Calculated properties

At the transition-state theory on ωB97M-V//r2SCAN+rVV10 level, the reaction O-H* + Ru(EtCp)2 → O-Ru(EtCp)* + EtCpH (Ru(EtCp)2 = bis(ethylcyclopentadienyl)ruthenium) at a full inhibitor layer of aniline (bound by aniline + OH* → C6H6N* + H2O; 4.5 per nm²), less one molecule per cell, on a-Al2O3 with a surface OH coverage of 7.2 per nm² (1.11 nm² surface unit cell, gas-phase pressure of 10 Pa) (remark: not checked against measurements; a surface atom is drawn up, over an unknown barrier; crowded by its periodic images; from a constrained structure, not a true saddle; one patch of a glass that a learned potential made; the slab has a lower form; with estimated vibrations) shows a log10 of the forward rate constant from the adsorbed state (s⁻¹) at 250 °C of -35.1.
According to transition-state theory on ωB97M-V//r2SCAN+rVV10, the reaction RuCpEt(CO)2 → Ru(C5H5)Et(CO)* + CO (RuCpEt(CO)2 = dicarbonyl(cyclopentadienyl)(ethyl)ruthenium) on H-capped silicon (100)-(2×1) surface, one H on each atom of the dimers (1.18 nm² surface unit cell, gas-phase pressure of 10 Pa) (remark: r2SCAN+rVV10 missed its lab check on sticking probabilities; a lower path may exist; with estimated vibrations) has a log10 of the forward rate constant from the adsorbed state (s⁻¹) at 250 °C of -10.6.
According to transition-state theory on rev-vdW-DF2//r2SCAN+rVV10, the reaction Ru(dmbd)(CO)3 → C9H9O3Ru* + H* (by C-H scission; Ru(dmbd)(CO)3 = tricarbonyl(2,3-dimethylbutadiene)ruthenium) at a full inhibitor layer of butylphosphonic acid (bound by BuPO3H2 → PC4H10O3* + ½ H2; 5.7 per nm²) on bare Ru(0001) (1.57 nm² cell, gas at 10 Pa) (remark: not checked against measurements; a structure isn't fully relaxed; a surface atom is drawn up, over an unknown barrier; from a constrained structure, not a true saddle; the reference layer relaxed to a lower form; with estimated vibrations) has a log10 of the forward rate constant from the adsorbed state (s⁻¹) at 250 °C of -67.2.
At the transition-state theory on optB88-vdW//r2SCAN+rVV10 level, the reaction HfCp(NMe2)3 → Hf(C5H5)(NMe2)2* + NMe2* (HfCp(NMe2)3 = (cyclopentadienyl)tris(dimethylamido)hafnium) at a full inhibitor layer of trimethylamine (bound by NMe3 → C3H8N* + ½ H2; 3.4 per nm²), less one molecule per cell, on bare W(110) (1.48 nm² cell, gas at 10 Pa) (remark: not checked against measurements; from a constrained structure, not a true saddle; the inhibitors move aside, over an unknown barrier; with estimated vibrations) shows a log10 of the forward rate constant from the adsorbed state (s⁻¹) at 250 °C of -24.9.
According to transition-state theory on rev-vdW-DF2//r2SCAN+rVV10, the reaction SiMe3(NHSiMe3) → hmds* + H* (by N-H scission, opening one of the surface's Si-O bonds; SiMe3(NHSiMe3) = hexamethyldisilazane) on a-SiO2 with a surface OH coverage of 4.1 per nm² (1.45 nm² surface unit cell, gas-phase pressure of 10 Pa) (remark: this method missed its lab check on sticking probabilities; one patch of a glass that a learned potential made; the adsorbed and transition states count from slightly different forms of the surface; the slab has a lower form; with estimated vibrations) has a log10 of the forward rate constant from the adsorbed state (s⁻¹) at 250 °C of -0.9.
At the transition-state theory on HSE06-D3(BJ)//r2SCAN+rVV10 level, the reaction Ru(tmm)(CO)3 → Ru(tmm)(CO)2* + CO (Ru(tmm)(CO)3 = tricarbonyl(trimethylenemethane)ruthenium) at a full inhibitor layer of aniline (bound by aniline + OH* → C6H6N* + H2O; 3.9 per nm²) on a-Ta2O5 with a surface OH coverage of 4.7 per nm² (1.27 nm² surface unit cell, gas-phase pressure of 10 Pa) (remark: not checked against measurements; from a constrained structure, not a true saddle; one patch of a glass that a learned potential made; the slab has a lower form; with estimated vibrations) shows a log10 of the forward rate constant from the adsorbed state (s⁻¹) at 250 °C of -27.2.
According to transition-state theory on HSE06-D3(BJ)//r2SCAN+rVV10, the reaction N-H* + PH2(tBu) → N-PH(tBu)* + H2 (PH2(tBu) = (tert-butyl)phosphine) on NH2/OH/NH-terminated amorphous Si2N2O (1.7, 3.4 and 3.4 groups/nm², respectively) (1.18 nm² surface unit cell, gas-phase pressure of 10 Pa) (remark: r2SCAN+rVV10 missed its lab check on sticking probabilities; its edge-sharing tetrahedra may be unusually reactive; one patch of a glass that a learned potential made; the slab has a lower form; with estimated vibrations) has a log10 of the forward rate constant from the adsorbed state (s⁻¹) at 250 °C of -11.0.
At the transition-state theory on optB88-vdW//r2SCAN+rVV10 level, the reaction Mo(MeCp)(CO)2(NO) → C8H6MoNO3* + H* (by C-H scission; Mo(MeCp)(CO)2(NO) = dicarbonyl(methylcyclopentadienyl)(nitrosyl)molybdenum) on pristine Cu(111) (0.88 nm² surface unit cell, gas-phase pressure of 10 Pa) (remark: r2SCAN+rVV10 missed its lab check on sticking probabilities; a lower path may exist; with estimated vibrations) shows a log10 of the forward rate constant from the adsorbed state (s⁻¹) at 250 °C of -2.1.
According to transition-state theory on rev-vdW-DF2//r2SCAN+rVV10, the reaction [C4H9S]* + Mo(NMe2)4 → NMe2* + [C4H9S]Mo(NMe2)3 (Mo(NMe2)4 = tetrakis(dimethylamido)molybdenum) at a full inhibitor layer of butanethiol (bound by BuSH → C4H9S* + ½ H2; 5.9 per nm²) on bare Mo(110) (1.54 nm² cell, gas at 10 Pa) (remark: not checked against measurements; an inhibitor lifts off the surface, over an unknown barrier; from a constrained structure, not a true saddle; with estimated vibrations) has a log10 of the forward rate constant from the adsorbed state (s⁻¹) at 250 °C of -59.6.
At the transition-state theory on HSE06-D3(BJ)//r2SCAN+rVV10 level, the reaction AsH3 → AsH2* + H* (opening one of the surface's Si-Ge bonds) on Si0.5Ge0.5(100)-(2×1), with one H on each dimer atom (1.22 nm² cell, gas at 10 Pa) (remark: r2SCAN+rVV10 missed its lab check on sticking probabilities; one random arrangement of the alloy) shows a log10 of the forward rate constant from the adsorbed state (s⁻¹) at 250 °C of -5.4.
According to transition-state theory on ωB97M-V//r2SCAN+rVV10, the reaction ethanedithiol → C2H5S2* + H* (by S-H scission, opening one of the surface's Si-N bonds; ethanedithiol = 1,2-ethanedithiol) on a-Si3N4 with 4.3 NH2/nm² and 4.3 NH/nm² (1.16 nm² surface unit cell, gas-phase pressure of 10 Pa) (remark: r2SCAN+rVV10 missed its lab check on sticking probabilities; a lower path may exist; its edge-sharing tetrahedra may be unusually reactive; one patch of a glass that a learned potential made; the slab has a lower form; with estimated vibrations) has a log10 of the forward rate constant from the adsorbed state (s⁻¹) at 250 °C of 3.6.
According to transition-state theory on optB88-vdW//r2SCAN+rVV10, the reaction [C2H3O2]* + Ru(tmm)(CO)3 → [C2H3O2]Ru(tmm)(CO)2* + CO (Ru(tmm)(CO)3 = tricarbonyl(trimethylenemethane)ruthenium) at a full inhibitor layer of acetic acid (bound by AcOH + OH* → C2H3O2* + H2O; 4.5 per nm²), less one molecule per cell, on hydroxylated monoclinic ZrO2 (-111) surface with a bridging OH density of 4.5 nm⁻² (1.33 nm² surface unit cell, gas-phase pressure of 10 Pa) (remark: not checked against measurements; an unconfirmed saddle; with estimated vibrations) has a log10 of the forward rate constant from the adsorbed state (s⁻¹) at 250 °C of -5.3.
At the transition-state theory on rev-vdW-DF2//r2SCAN+rVV10 level, the reaction O-H* + Hf(MeCp)2Me(OMe) → O-Hf(MeCp)2Me* + MeOH (Hf(MeCp)2Me(OMe) = methoxo(methyl)bis(methylcyclopentadienyl)hafnium) at a full inhibitor layer of (dimethylamino)trimethylsilane (bound by SiMe3(NMe2) + H* → SiC3H9* + C2H7N; 2.5 per nm²), less one molecule per cell, on a-HfO2 with a surface OH coverage of 6.7 per nm² (1.19 nm² surface unit cell, gas-phase pressure of 10 Pa) (remark: not checked against measurements; one patch of a glass that a learned potential made; with estimated vibrations) shows a log10 of the forward rate constant from the adsorbed state (s⁻¹) at 250 °C of -5.8.
According to transition-state theory on rev-vdW-DF2//r2SCAN+rVV10, the reaction O-[C6H11]* + MoO2Cl2 → O-MoOCl2(O[C6H11])* at a full inhibitor layer of 3-hexyne (bound by hexyne + H* → C6H11*; 2.7 per nm²) on amorphous MoO3 with 4.1 OH per nm² (a model of molybdenum's native oxide) (1.46 nm² cell, gas at 10 Pa) (remark: not checked against measurements; one patch of a glass that a learned potential made; with estimated vibrations) has a log10 of the forward rate constant from the adsorbed state (s⁻¹) at 400 °C of 3.0.
At the transition-state theory on optB88-vdW//r2SCAN+rVV10 level, the reaction Ru(tmm)(CO)3 → Ru(tmm)(CO)2* + CO (Ru(tmm)(CO)3 = tricarbonyl(trimethylenemethane)ruthenium) at a full inhibitor layer of acetylacetone (enol) (bound by Hacac + OH* → C5H7O2* + H2O; 2.8 per nm²) on wurtzite CoO(0001) with 5.7 bridging OH per nm² (a model of cobalt's native oxide) (1.40 nm² cell, gas at 10 Pa) (remark: not checked against measurements; a higher saddle may lie on the way; this method nearly closes the oxide's gap; with estimated vibrations) shows a log10 of the forward rate constant from the adsorbed state (s⁻¹) at 250 °C of -11.9.